K2CdPb (Cmcm, orthorhombic); HSE06; electronic dielectric constant 13.0; real part of the refractive index 3.60; birefringence Δn 0.604; normal-incidence reflectance below the band gap 0.320; electronic part of the polarisability (αel) 29.6 Å³ per formula unit
CuZn2GaTe4 (I-42m), at 600 K; r2SCAN+rVV10; κL 5.7 W m-1 K-1; κ_lat without phonon-isotope scattering 5.7 W m-1 K-1; lattice thermal conductivity at a grain size of 100 nm 3.0 W m-1 K-1; lattice thermal diffusivity 3.8 mm²/s; ρc_v 1.49 MJ/(m³ K); heat-capacity-weighted phonon–phonon linewidth in per cent of frequency 2.9